Computed values

Formula	Symmetry	Case	Functional	Result
LaYSc2Ge2O10	C2	-	DFT (r2SCAN)	volume per atom 13.1 Å^3/atom
NbHfB2	No. 38	in the NbWB2 lattice	hybrid DFT (HSE06)	calculated E_gap 0.00 eV
Ti3S3Se2Te	No. 156	-	DFT (LDA)	volume per atom 19.7 Å^3/atom
ordered HfS0.5Se0.5Te	No. 6	-	r²SCAN+D3(BJ)	unit-cell parameter a 6.460 Å; lattice constant b 3.832 Å; c-axis length 6.628 Å; mass density 7.319 g cm⁻³; average nearest-neighbor distance 2.675 Å; lattice angle β of the conventional cell 90.15 degrees